We ran harmonic transition-state theory on rev-vdW-DF2 on the elementary step Si₃H₈(ads) → SiH₃SiH₂SiH₂(ads) + H(ads) on CH₂CHCH₂-precovered (2.9 nm⁻²) δ-Ni₂Si(100) with Ni termination, indexed in the b < a < c setting (slab cell with a surface area of 1.05 nm²) (remark: this method missed its lab check on clean surfaces' barriers; the layer rearranges into a higher form than its reference, and a lower one may exist; an adsorbate has partly split) and found that its log10 of the reverse reaction rate per site in s⁻¹ at unit coverages and 300 °C is 8.9.

When an ordered monolayer of the thiol C4H10S (R-SH → RS* + H*, R = butyl, H* on a surface anion) on unmodified ZrO₂(001) in the monoclinic phase (2.48 molecules/nm², 2 per cell) is calculated with rev-vdW-DF2, the gauche defect count of the molecular tails is 0 per cell, the ⟨N_bonds⟩ (molecule–surface) is 2 per molecule and the bond length ⟨r(S_mol–Zr_surf)⟩ is 2.74 Å.

We ran ωB97M-V/C-PCM//B3LYP-D4 on the aqueous cleavage of the Ge-O bond of Ge(OH)-OGeOH (a cluster model of GeO) by H2O2 (keeping its O-O bond) (3 further explicit waters, etchant at 1 mol/L, associative path) (remark: this method missed its lab check; no saddle was found, so a constrained structure stands in for it) and found that its G(TS1) − G(separated reactants) for Ge–O formation at 25 °C is 38.2 kJ/mol and its Gibbs energy of the third transition state relative to the separated reactants (Ge-O forms and Ge-O breaks, 25 °C) is 27.6 kJ/mol.

We ran RPBE + harmonic transition-state theory on rescaled rev-vdW-DF2 geometries and vibrations on chlorine in-diffusion at Ru(0001) (Cl coverage 1.7 nm⁻², inward, lowest-energy surface site → lowest-energy site at 2.15–4.3 Å depth) (remark: not checked against measurements; rough, as the saddle is mainly a motion of other atoms; the saddle leads to a state with a displaced host atom) and found that its log₁₀(k/s⁻¹) at 200 °C is -83.4, its log₁₀(k/s⁻¹) at 300 °C is -66.8 and its log₁₀(k/s⁻¹) at 400 °C is -55.1.

We ran HSE06 ΔSCF on a C atom (bonded to 1 H at 1.09 Å and 3 Si at 1.86 Å; bonded to the added H; 2.2 Å into the 4H-SiC from the interface) at a Si vacancy with added 2 H (charge -2; 2.2 Å into the 4H-SiC from the interface) in a stack of SiO2 on 4H-SiC(11-20) (remark: atoms' shifts narrowly missed their lab check; one small model of the interface) and found that its ΔE_B(C 1s) relative to the same atom in the defect-free system is -1.20 eV.

When interstitial P in zinc-blende InP in F-43m (charge -1, C2 symmetry, local vibrational mode: the 2nd highest of 4 found about its light atoms) is calculated with RPBE at r2SCAN's lattice (remark: may depend on the cell's size and k-points), the harmonic frequency ω is 375 1/cm.

When the band of the Al-O stretch of OH bonded to Al and Hf (mixed with the rock of CH2 bonded to Al and C; one mode per cell) at the reacting site after the step O-H* + AlEt3 → O-AlEt2* + C2H6 on hydroxylated monoclinic HfO2(-111), with 2.3 terminal OH and 2.3 bridging OH per nm² (1.3 nm² cell) is calculated with r2SCAN+rVV10 (remark: such values missed their lab check in r2SCAN+rVV10; the product may have lower forms), the harmonic frequency ω is 615 1/cm.

When a hydrogen interstitial defect paired with a hydrogen interstitial defect in rutile TiO₂ (charge 0, spin 1, about C1 symmetry, nucleus: O with 3 Ti at 1.87 to 2.03 Å, 7.12 Å from the atom with the most spin) is calculated with HSE06, the ¹⁷O Fermi contact term is 3.04 MHz, the axial component of the ¹⁷O hyperfine tensor, (A∥ − A_iso)/2 is -1.39 MHz, the atomic spin population (Voronoi partitioning) is 0.015 electrons, the s contribution to the site's PAW-sphere spin magnetisation is -0.001 electrons and the net p-electron spin within the atom's projector augmented-wave sphere is -0.008 electrons.

When a zirconium dopant on a ruthenium site in cubic TiRu in Pm-3m, cubic is calculated with PBEsol on r2SCAN geometries (remark: not checked against measurements; may not be converged with the cell's size), the solution energy of Zr relative to bulk Zr and bulk Ru is 2.60 eV.

We ran DD-PBE0 on HSE06 geometries on a magnesium substitutional paired with a boron substitutional in cubic C in Fd-3m, cubic (net charge +1, S = 1 spin state, roughly trigonal (C_3v)) and found that its integrated spin density summed over all B sites is 0.00 electrons, its integrated spin density summed over all C sites is 1.89 electrons and its integrated spin density summed over all Mg sites is 0.12 electrons.

We ran rev-vdW-DF2 on the AlCl₂–Cl bond-breaking step AlCl₃* → AlCl₂* + Cl* on Al-terminated RuAl(100) with 11.2 CO nm⁻² preadsorbed (slab cell with a surface area of 1.07 nm²) (remark: the saddle has no imaginary mode on a rigid slab; the layer rearranges into a higher form than its reference, and a lower one may exist) and found that its breaking Al-Cl bond distance at the TS is 3.44 Å and its ΔZPE‡ (forward) is 0.02 eV.

We ran rev-vdW-DF2 on SiH₃CH₃* → CH₃* + SiH₃* on silicon-terminated C54-TiSi₂(111) with 4.4 preadsorbed CH₃CH(CH₃)O/nm² (slab cell with a surface area of 1.36 nm²) (remark: this method missed its lab check on clean surfaces' barriers; the layer has a lower arrangement that the search missed; the surface itself rearranges; counts from the reactant's rearranged layer; the top may be too high, as its layer is in a higher form than the reactant's; the search may have missed a lower arrangement of the layer) and found that its energy of the activated complex relative to the reactant in the gas phase is 1.74 eV.